Calculated properties

Formula; Space group; System; Theory; Remark; Result
HfGeN2O; Cm; S substituting for N (next to 2 Ge and 1 Hf), 1 in 14; rev-vdW-DF2; doubtful: it includes the strain energy of another functional's geometry; ΔE_sub 0.57 eV
Ca2Pd2Sr; P4/mbm, #127; -; MACE-MPA-0 (machine-learned potential); -; bulk modulus B 35 GPa
CHf2N5Zr4; Pmmm, #47; arsenic atom occupying a nitrogen lattice site (site 1 of 3), 1 in every 20 substituted; SevenNet-l3i5 (machine-learned potential); -; ΔE_sub 3.97 eV
Ni6Sb; P4/mmm, #123; copper atom occupying a nickel lattice site (site 2 of 3), 1 in every 24 substituted; GGA-PBEsol; -; "DOS near E_F (about ±0.4 eV) 1.346 states/eV per atom; spin polarization ratio near the Fermi energy -24.51 %; total magnetization of the cell 5.63 Bohr magnetons; largest atomic spin magnetic moment 0.524 Bohr magnetons"
Fe2GaMn; Immm, #71; (010) surface, film thickness 10.0 Å; GGA-PBEsol; -; "DOS near E_F (about ±0.2 eV) 0.928 states/eV per atom; spin polarization ratio near the Fermi energy -11.95 %; largest atomic spin magnetic moment 3.456 Bohr magnetons"
B5PAs2Sb2; Imm2; (010) surface, 6.9 Å film; r²SCAN; -; computed band-gap energy 0.28 eV
AlB7Sb8; Imm2, #44; -; PET-OMat-S (machine-learned potential); -; cell volume per atom 20.9 Å³ per atom
CuInPd2; I4/mmm, #139; (100) surface, film thickness 10.1 Å; vdW-DF3-opt1; doubtful: it includes the strain energy of another functional's geometry; surface energy per unit area 1.60 J/m2
Ge2I6Mg; C2/m, #12; -; r2SCAN+rVV10; -; electron effective mass 0.48 mₑ
TaWMo; Fmm2; -; r2SCAN+rVV10; -; computed band-gap energy 0.00 eV
Fe3Ni2Pd3; Cmmm, #65; -; RPA@PBEsol; doubtful: it includes the strain energy of another functional's geometry; ΔH_f -0.13 eV per atom
BeP2; C2/c, #15; -; HSE; -; "cell length a 10.01 Å; cell parameter along the b axis 10.01 Å; unit-cell edge length c 7.906 Å"